According to r²SCAN+rVV10, a polar o-phase (Pca21) Hf<sub>0.5</sub>Zr<sub>0.5</sub>O<sub>2</sub> (001) layer between two grounded Si-terminated CoSi<sub>2</sub> (001) contacts (8 cation planes thick, ordered alloy, fluorite-type CoSi2 strained to fit the film, abrupt single-domain model, polarization counted from cubic fluorite, with 1 O added for each outermost cation at its top interface, polarized toward the top interface, planes counted from the interface that the polarization points away from) (remark: not checked against measurements; the electrode is strained by up to 5.1%; an electrode reconstructed) has a cation–anion polar displacement along the film normal in cation plane 8 of 0.27 Å.

According to rev-vdW-DF2, the reaction Si3H8* + Br* → SiH3SiH2SiH2* + HBr* on Mo/Si-terminated tetragonal MoSi2(110) has a Si-H bond length in the transition state (breaking bond) of 2.37 Å, a H-Br bond length in the transition state (forming bond) of 1.49 Å, a magnitude of the imaginary frequency at the transition state in the rigid-slab approximation of 155 cm^-1, a net atomic Bader charges summed over the adsorbate in the transition state of -0.72 e and a ΔE<sub>ZPE</sub>‡ for the forward reaction of -0.08 eV.

According to DFT-PBEsol, cation-codoped polar orthorhombic ZrO<sub>2</sub> containing Sc (6.25% of cation sites) and W (3.12% of cation sites) (σ = 0, Zr<sub>29</sub>Sc<sub>2</sub>WO<sub>64</sub> SQS (one configuration), monodomain, direction 1 = longest axis, direction 3 = +P defined from the fluorite structure) (remark: not checked against measurements) has a C11 of 344 GPa, a C22 of 366 GPa, a C33 of 357 GPa, a C23 of 121 GPa, a C13 of 103 GPa and a C12 of 135 GPa.

At the rev-vdW-DF2//r²SCAN+rVV10 level, the etch step *OH + *OH → *O + H2O(g) (H2O forming from OH and a neighbouring OH; once the site has reacted with 2 HF) on bare (10-10) surface of wurtzite ZnO (supercell cross-section 1.34 nm²) (remark: not checked against measurements; other bonds change too; the initial surface may have a lower form) shows a reaction energy (to the separated products, at the best site found) of 1.46 eV.

According to DD-r²SCAN, Be on C's site next to interstitial H in C (Fd-3m) (net spin 1 μB at charge 0 and 0 μB at charge -1) (remark: such values missed their lab check) has a relaxation energy in charge state 0, from the equilibrium geometry of charge state -1 of 0.28 eV, a HR factor, q = 0, starting at the q = -1 geometry of 2.8, an accepting-mode phonon energy ħΩ for charge state 0, along the 0/-1 configuration coordinate of 99 meV, a relaxation energy in charge state -1, from the equilibrium geometry of charge state 0 of 0.37 eV, a HR factor, q = -1, starting at the q = 0 geometry of 2.9 and an accepting-mode phonon energy ħΩ for charge state -1, along the 0/-1 configuration coordinate of 127 meV.

At the RPBE on r²SCAN geometries level, Ca<sub>Nb</sub> in N<sub>3</sub>Nb<sub>4</sub> (I4/mmm) (energetically preferred site among the inequivalent ones) (remark: not checked against measurements) shows a dissolution energy of Ca with elemental bulk Ca and Nb as reference states of 0.54 eV.

According to DFT-r2SCAN, a P<sub>Si</sub>-B<sub>Si</sub> pair in β-N<sub>4</sub>Si<sub>3</sub> (charge +1, C1 symmetry, atom: the defect's B, with 4 N as neighbours) (remark: the defect has a further local mode, which wasn't calculated) has an on-site IFC along the stiffest principal axis (rest of the lattice fixed) of 24.7 eV/Å², an intermediate principal value of the onsite force-constant tensor Φ<sub>ii</sub> (all other atoms clamped) of 19.0 eV/Å² and an on-site force constant along the softest direction (all other atoms fixed) of 10.6 eV/Å².

At the transition-state theory on r²SCAN+rVV10 level, a single W adatom on bare AlN(10-10) (remark: this method missed its lab check on barriers; assumes that the spin changes freely along the path) shows a single-path hopping rate in the second most favourable direction at 25 °C of 6.3e-22 s⁻¹, a single-path hopping rate in the second most favourable direction at 100 °C of 5.5e-15 s⁻¹, a single-path hopping rate in the second most favourable direction at 250 °C of 4.6e-07 s⁻¹ and a single-path hopping rate in the second most favourable direction at 400 °C of 0.011 s⁻¹.

At the r²SCAN+rVV10 level, a cluster of 4 Mo atoms on the bare monoclinic ZrO<sub>2</sub>(-111) surface (no chemical reaction with the support) (remark: this method missed its lab check) shows a heaped or upright minus flat-lying energy difference of 0.17 eV.

According to HSE06 on r²SCAN geometries, an O atom (bonded to 1 In, 1 Ga and 1 Zn at 1.84 to 2.09 Å) in amorphous mixed oxide of indium, gallium and zinc in the atomic proportions 2:3:1 (pristine structure from quench run 7) (remark: such values missed their lab check; a learned potential made the glass) has an oxygen-17 quadrupolar coupling C_Q of 4.61 MHz.

At the DFT-HSE06 level, interstitial F in stibnite Sb2S3 (Pnma) (with the pure elements as reservoirs) (remark: a lower state may be missing; the guest may have taken a host atom's site; not checked against measurements) shows an E<sub>f</sub>(q = +3, E<sub>F</sub> = E<sub>VBM</sub>) of -3.67 eV.

At the r²SCAN+rVV10//rev-vdW-DF2 level, the reaction Ru(Me-amd)2(CO)2* → Ru(Me-amd)(CO)2* + Me-amd* on Al/Ru-terminated RuAl(110) (Me-amd: N,N'-dimethylacetamidinate) (remark: the same calculation in rev-vdW-DF2 missed its lab check; the slab's lower magnetic state isn't used) shows an activation energy from the adsorbed reactant of 0.70 eV and an E<sub>TS</sub> relative to the gas-phase reactant of -4.19 eV.

According to RPBE, a single Zr atom adsorbed at the B step edge (triangular microfacet) of Cu(111) (remark: the adatom is metastable, as it's lower once it enters or rearranges the surface) has an energy at the lower step edge relative to the terrace of -1.001 eV.

According to r²SCAN-D4//ωB97X-D3(BJ), the gas-phase ligand-exchange reaction GaF<sub>3</sub> + GeH<sub>4</sub> → GaHF<sub>2</sub> + GeH<sub>3</sub>F (remark: not checked against measurements) has an enthalpy of the singlet transition state relative to the separated reactants at 298 K of 15.4 kJ/mol.

According to optB88-vdW//rev-vdW-DF2, the reaction NiH(tmeda)Cl* + H* → Ni(tmeda)Cl* + H2* on Al-terminated NiAl(100) (tmeda: tetramethylethylenediamine) (remark: this method puts whole depositions too far uphill) has a reaction energy with each species adsorbed separately of 1.13 eV.

At the HSE06-D3//r²SCAN+rVV10 level, CO2 adsorbed on bare bixbyite Y2O3(111) (coverage 0.52 per nm², intact) shows an E<sub>slab</sub>+ads − E<sub>slab</sub> − E<sub>ads</sub>,free of -1.80 eV.